Computed values

| crystal | system | functional | remark | result |
|---|---|---|---|---|
| rearranged form of amorphous Si3N4 with NH2 and NH | one impact of a neutral 25 eV Ar atom, incident along the normal, aimed at a point 0.1 Å from the middle of the widest gap between the top atoms, on a line that passes 1.87 Å from H 2.1 Å below the top and 0.54 Å from N 3.1 Å below the top, slab at 0 K, depths below the host's highest atom, negative above it | r2SCAN molecular dynamics | one trajectory, not a mean; a learned potential made the glass | shortest projectile–atom distance in the 40.5 fs snapshot 2.13 Å; shortest projectile–atom distance in the 56.4 fs snapshot 2.44 Å; shortest projectile–atom distance in the 134.4 fs snapshot 2.11 Å; shortest projectile–atom distance in the 194.3 fs snapshot 2.41 Å; shortest projectile–atom distance in the 239.2 fs snapshot 2.63 Å; shortest projectile–atom distance in the 298.7 fs snapshot 3.26 Å |
| pristine Pt(111) | one impact of a neutral 6.8 eV Xe atom, incident at 30° from the normal, on a line that passes 1.53 Å from Pt at the top and 1.72 Å from Pt at the top, slab at 0 K, depths below the host's highest atom, negative above it | r2SCAN molecular dynamics | one trajectory, not a mean | shortest projectile–atom distance in the 1.3 fs snapshot 4.45 Å; shortest projectile–atom distance in the 24 fs snapshot 3.80 Å; shortest projectile–atom distance in the 44.4 fs snapshot 3.21 Å; shortest projectile–atom distance in the 65.1 fs snapshot 2.66 Å; shortest projectile–atom distance in the 87.5 fs snapshot 2.23 Å; shortest projectile–atom distance in the 92.8 fs snapshot 2.20 Å |
| bare W(110) | one impact of a neutral 25 eV Cl atom, incident along the normal, aimed at a point 0.1 Å from the highest W atom, on a line that passes 0.10 Å from W at the top and 1.48 Å from W 2.1 Å below the top, slab at 0 K, depths below the host's highest atom, negative above it | r2SCAN molecular dynamics | one trajectory, not a mean | shortest projectile–atom distance in the 34.3 fs snapshot 2.86 Å; shortest projectile–atom distance in the 41.3 fs snapshot 3.71 Å |
| monolayer MoS2 | one impact of a neutral 75 eV Ar atom, incident along the normal, aimed at a point 0.1 Å from the middle of the widest gap between the top atoms, on a line that passes 1.73 Å from S at the top and 1.87 Å from S at the top, slab at 0 K, depths below the host's highest atom, negative above it | r2SCAN molecular dynamics | one trajectory, not a mean | shortest projectile–atom distance in the 0.7 fs snapshot 3.70 Å; shortest projectile–atom distance in the 4.1 fs snapshot 3.14 Å; shortest projectile–atom distance in the 7.5 fs snapshot 2.63 Å; shortest projectile–atom distance in the 11 fs snapshot 2.19 Å; shortest projectile–atom distance in the 14.6 fs snapshot 1.90 Å; shortest projectile–atom distance in the 18.5 fs snapshot 1.85 Å |
| bare monoclinic HfO2(-111) | one impact of a neutral 25 eV Cl atom, incident along the normal, on a line that passes 0.80 Å from O 1.2 Å below the top and 1.59 Å from Hf 1.2 Å below the top, slab at 0 K, depths below the host's highest atom, negative above it | r2SCAN molecular dynamics | one trajectory, not a mean | shortest projectile–atom distance in the 0.8 fs snapshot 3.71 Å; shortest projectile–atom distance in the 6.1 fs snapshot 3.23 Å; shortest projectile–atom distance in the 11.5 fs snapshot 2.82 Å; shortest projectile–atom distance in the 16.8 fs snapshot 2.34 Å; shortest projectile–atom distance in the 22.3 fs snapshot 1.81 Å; shortest projectile–atom distance in the 28.8 fs snapshot 1.49 Å |
| graphite(0001) slab | one impact of a neutral 5 eV Ar atom, incident at 60° from the normal, on a line that passes 1.62 Å from C at the top and 0.99 Å from C at the top, slab at 0 K, depths below the host's highest atom, negative above it | r2SCAN molecular dynamics | one trajectory, not a mean | shortest projectile–atom distance in the 1.3 fs snapshot 3.49 Å; shortest projectile–atom distance in the 15.6 fs snapshot 3.14 Å; shortest projectile–atom distance in the 28.6 fs snapshot 2.95 Å; shortest projectile–atom distance in the 41.6 fs snapshot 2.69 Å; shortest projectile–atom distance in the 57.2 fs snapshot 2.45 Å; shortest projectile–atom distance in the 72.8 fs snapshot 2.63 Å |
| Si(100)-(2×1), with one Br on each dimer atom | one impact of a neutral 25 eV Ar atom, incident along the normal, aimed at a point 0.1 Å from the highest Si atom, on a line that passes 0.77 Å from Br 2.1 Å above the top and 0.10 Å from Si at the top, slab at 0 K, depths below the host's highest atom, negative above it | r2SCAN molecular dynamics | one trajectory, not a mean | shortest projectile–atom distance in the 39.3 fs snapshot 2.52 Å; shortest projectile–atom distance in the 50.3 fs snapshot 2.13 Å; shortest projectile–atom distance in the 67 fs snapshot 2.49 Å; shortest projectile–atom distance in the 81.9 fs snapshot 3.38 Å; shortest projectile–atom distance in the 95.2 fs snapshot 3.96 Å; shortest projectile–atom distance in the 108.8 fs snapshot 4.17 Å |
| pristine Cu(111) | one impact of a neutral 5 eV H atom, incident along the normal, aimed at a point 0.1 Å from the highest Cu atom, on a line that passes 0.10 Å from Cu at the top and 1.36 Å from Cu 2.1 Å below the top, slab at 0 K, depths below the host's highest atom, negative above it | r2SCAN molecular dynamics | one trajectory, not a mean; leaves out the loss to the electrons, which may be larger | shortest projectile–atom distance in the 10.3 fs snapshot 2.13 Å |
| Si0.5Ge0.5(100)-(2×1), with one Cl on each dimer atom | one impact of a neutral 25 eV Ar atom, incident along the normal, on a line that passes 1.58 Å from Cl 1.9 Å above the top and 1.82 Å from Si 2.5 Å below the top, slab at 0 K, depths below the host's highest atom, negative above it | r2SCAN molecular dynamics | one trajectory, not a mean | shortest projectile–atom distance in the 1.2 fs snapshot 3.66 Å; shortest projectile–atom distance in the 7.1 fs snapshot 3.09 Å; shortest projectile–atom distance in the 13 fs snapshot 2.56 Å; shortest projectile–atom distance in the 19.1 fs snapshot 2.12 Å; shortest projectile–atom distance in the 24.4 fs snapshot 1.95 Å; shortest projectile–atom distance in the 25.8 fs snapshot 1.94 Å |